DFT results

Crystal; Case; Theory; Remark; Result
amorphous indium gallium oxide with an atomic In:Ga ratio of 1:1; "O atom (bonded to 3 In and 1 Ga; 3.14 Å from the defect) at an O vacancy with one H 2.5 Å away (charge -1; as H on metal; the missing O was bonded to 3 In; the metals nearest to the vacant site are In at 1.6 Å, In at 1.9 Å, In at 2.2 Å, Ga at 3.2 Å and In at 3.5 Å)"; LAK on r2SCAN geometries; "such values missed their lab check; a learned potential made the glass; metals trap two of the electrons, and in HSE06 such forms are almost never as stable as charge +1"; nuclear quadrupole coupling constant C_Q of ¹⁷O 3.07 MHz
amorphous In-Zn oxide (In:Zn = 1:5); O atom (bonded to 1 In and 3 Zn at 1.93 to 2.23 Å), defect-free, quenched sample 4; LAK on r2SCAN geometries; "such values missed their lab check; a learned potential made the glass; the sign means little, as η is near 1"; nuclear quadrupole coupling constant C_Q of ¹⁷O 2.30 MHz
amorphous In-Ga-Zn oxide (In:Ga:Zn = 10:1:1); "O atom (bonded to 2 In and 1 Zn; 3.93 Å from the defect) at an O vacancy holding one H (charge -1; as H on metal; the missing O was bonded to 4 In; nearest metals In at 2.0 Å, In at 2.5 Å, In at 2.5 Å, Ga at 2.7 Å and In at 3.2 Å)"; LAK on r2SCAN geometries; "such values missed their lab check; a learned potential made the glass; it may ionize in a larger cell; metals trap two of the electrons, and in HSE06 such forms are almost never as stable as charge +1; includes a lasting rearrangement of the glass"; nuclear quadrupole coupling constant C_Q of ¹⁷O 2.55 MHz
amorphous mixed oxide of indium, gallium and zinc in the atomic proportions 2:1:3; "O atom (of a hydroxyl; neighbours Zn at 2.07 Å (which has 4 O), In at 2.18 Å (6 O), In at 2.38 Å (5 O); H at 0.972 Å; 0.97 Å from the defect) at interstitial H (charge -1; as a hydroxyl; nearest metals Zn at 2.5 Å, In at 2.5 Å, Zn at 2.5 Å, Zn at 2.6 Å and In at 2.7 Å)"; LAK on r2SCAN geometries; "such values missed their lab check; a learned potential made the glass; it may ionize in a larger cell; metals trap two of the electrons, and in HSE06 such forms are almost never as stable as charge +1"; "nuclear quadrupole coupling constant C_Q of ¹⁷O -6.41 MHz; quadrupolar asymmetry 0.23"
amorphous In-Ga-Zn oxide (In:Ga:Zn = 1:4:1); O atom (bonded to 2 Ga and 1 Zn at 1.84 to 1.93 Å), defect-free, quenched sample 4; LAK on r2SCAN geometries; "such values missed their lab check; a learned potential made the glass"; nuclear quadrupole coupling constant C_Q of ¹⁷O 4.81 MHz
amorphous indium zinc oxide with an atomic In:Zn ratio of 1:2; "O atom (neighbours Zn at 2.00 Å (which has 4 O), Zn at 2.01 Å (4 O), Zn at 2.06 Å (4 O), In at 2.06 Å (4 O); 2.26 Å from the defect) at an O vacancy (charge +2; the missing O was bonded to 2 In and 2 Zn; nearest metals Zn at 2.2 Å, In at 2.5 Å, In at 2.6 Å, Zn at 2.7 Å and Zn at 3.1 Å)"; HSE06 on r2SCAN geometries; "such values missed their lab check; a learned potential made the glass; the sign means little, as η is near 1"; "nuclear quadrupole coupling constant C_Q of ¹⁷O -1.83 MHz; quadrupolar asymmetry 0.77"
amorphous mixed oxide of indium, gallium and zinc in the atomic proportions 1:1:2; "O atom (bonded to 2 In and 2 Zn; 2.59 Å from the defect) at interstitial H (charge -1; as a hydroxyl; nearest metals Zn at 2.5 Å, Zn at 2.6 Å, Zn at 2.6 Å, Zn at 2.6 Å and In at 2.7 Å)"; LAK on r2SCAN geometries; "such values missed their lab check; a learned potential made the glass; it may ionize in a larger cell; metals trap two of the electrons, and in HSE06 such forms are almost never as stable as charge +1; includes a lasting rearrangement of the glass"; nuclear quadrupole coupling constant C_Q of ¹⁷O 1.38 MHz
amorphous mixed oxide of indium, gallium and zinc in the atomic proportions 1:2:1; O atom (bonded to 1 In, 1 Ga and 1 Zn at 1.79 to 2.14 Å), melt-quench model no. 6, without defects; r2SCAN with semicore states; "such values missed their lab check; a learned potential made the glass"; nuclear quadrupole coupling constant C_Q of ¹⁷O 5.85 MHz
amorphous In-Ga-Zn oxide (In:Ga:Zn = 5:1:6); "O atom (bonded to 2 In and 2 Zn; 3.04 Å from the defect) at an O vacancy (charge +2; the missing O was bonded to 4 Zn; nearest metals Zn at 2.5 Å, Zn at 2.6 Å, Zn at 2.6 Å, Zn at 2.9 Å and Zn at 3.0 Å)"; DFT (r2SCAN); "such values missed their lab check; a learned potential made the glass"; "nuclear quadrupole coupling constant C_Q of ¹⁷O -2.07 MHz; quadrupolar asymmetry 0.72"
amorphous Ga-Zn oxide (Ga:Zn = 1:1); "O atom (bonded to 2 Ga and 1 Zn; 2.86 Å from the defect) at interstitial H (charge -1; as H on metal; nearest metals Zn at 1.7 Å, Zn at 1.8 Å, Ga at 3.0 Å, Ga at 3.1 Å and Ga at 3.1 Å)"; HSE06 on r2SCAN geometries; "such values missed their lab check; a learned potential made the glass; usually not the lowest form at this charge"; nuclear quadrupole coupling constant C_Q of ¹⁷O 5.62 MHz
amorphous gallium zinc oxide with an atomic Ga:Zn ratio of 2:1; "O atom (bonded to 3 Ga; 3.79 Å from the defect) at an O vacancy with one H 3.5 Å away (charge -1; as H on metal; the missing O was bonded to 2 Ga and 1 Zn; the metals nearest to the vacant site are Ga at 1.3 Å, Ga at 1.8 Å, Zn at 2.1 Å, Ga at 3.2 Å and Ga at 3.5 Å)"; DFT (r2SCAN); "such values missed their lab check; a learned potential made the glass; metals trap two of the electrons"; "nuclear quadrupole coupling constant C_Q of ¹⁷O 5.23 MHz; quadrupolar asymmetry 0.23"
amorphous mixed oxide of indium, gallium and zinc in the atomic proportions 2:1:2; "O atom (neighbours Ga at 1.80 Å (which has 4 O), Ga at 1.89 Å (3 O), Zn at 1.95 Å (5 O); 3.0 Å from the defect) at an O vacancy with one H 3.2 Å away (charge -1; as H on metal; the missing O was bonded to 1 In, 1 Ga and 2 Zn; the metals nearest to the vacant site are Ga at 1.5 Å, In at 1.9 Å, Zn at 2.2 Å, In at 3.0 Å and In at 3.6 Å)"; DFT (r2SCAN); "such values missed their lab check; a learned potential made the glass; metals trap two of the electrons, and in HSE06 such forms are almost never as stable as charge +1"; "nuclear quadrupole coupling constant C_Q of ¹⁷O 4.92 MHz; quadrupolar asymmetry 0.43"